HSEsol gives Ga2TeS2 (I41md) a formation energy from the elements of -0.68 eV/atom.

r²SCAN predicts that LiHgVO4 (P1) has a magnetic moment per atom of 0.00 μB/atom.

HSE06 predicts that WSBr (F-43m) has a calculated bandgap energy of 1.93 eV.

r2SCAN+rVV10 predicts that Tl4BiO2F3 (P4/nmm) has a volume per atom of 20.8 Å^3/atom.

r²SCAN gives Tl2Ba2CaPd2O8 (I4/mmm) a formation energy from the elements of -1.61 eV/atom.

r2SCAN+U predicts that V(OH)Br (I41md) has a maximum on-site magnetic moment of 2.29 μB, a magnetization of 0.00 T and an energetic preference for ferromagnetism over the lowest-lying alternative ordering of -25.2 meV per magnetic atom.

r²SCAN gives CaAg2O4 (I41/a) a magnetic moment per atom of 0.00 μB/atom.

PBE predicts that ErRuSn (P-62m) has a volume per atom of 20.8 Å^3/atom.

PBE gives CsCl-type cesium iodide (Pm-3m) a formation energy from the elements of -1.54 eV/atom. Measurements on it find a formation enthalpy of -337 kJ/mol, or -1.75 eV/atom (298 K).

r²SCAN gives Pr2AlCrO6 (R-3) (remark: 4f moments left out) a maximum on-site magnetic moment of 2.36 μB, a magnetization of 0.00 T and an energetic preference for ferromagnetism over the lowest-lying alternative ordering of -5 meV per magnetic atom.

r²SCAN predicts that Co3Ga2Al (P4/mmm) has a shear modulus G of 109 GPa and a Young's modulus of 271 GPa.

r²SCAN predicts that Ca5Bi3O12 (P-62m) has a magnetic moment per atom of 0.00 μB/atom.

r²SCAN gives Ni3GeP2 (Cc) a magnetic moment per atom of 0.00 μB/atom.

r²SCAN predicts that MgCr3VS8 (R3m) has a formation energy from the elements of -1.07 eV/atom.

r2SCAN+D3 predicts that Ca(OH)2 (Pmn21) has a formation energy from the elements of -2.02 eV/atom. As measured, Ca(OH)2 (portlandite, P-3m1) has a formation enthalpy of -235.8 kcal/mol (298 K).

r²SCAN predicts that ordered Hf0.25Zr0.75O2 (I-42m) has a formation energy from the elements of -3.73 eV/atom.

r2SCAN+rVV10 gives TlLuO2 (P-3m1) a calculated bandgap energy of 1.95 eV.

r²SCAN predicts that NaSi2BO6 (P-4) has a volume per atom of 12.1 Å^3/atom.

HSE06 predicts that ordered Cs0.25K0.75F (I4132) has a calculated smallest direct gap of 7.66 eV, a mass per unit volume of 3.14 g/cm³ and an energy above the convex hull of competing phases of 20 meV per atom.

r²SCAN gives Ca2HgSn (Fm-3m) a formation energy from the elements of -0.73 eV/atom.

PBE gives W6AlGe (Pm-3) a calculated bandgap energy of 0.00 eV.

PBE0 predicts that KF·2H2O (Pmc21) has a bandgap calculated with the PBE0 hybrid functional of 8.05 eV.

r²SCAN gives Rb2HgTe (Fm-3m) a calculated bandgap energy of 2.34 eV.

r²SCAN gives K3Mg2F7 (I4/mmm) a mass per unit volume of 2.99 g/cm³, an energy above the convex hull of competing phases of 0 meV per atom and an atomization energy per atom of 4.48 eV/atom.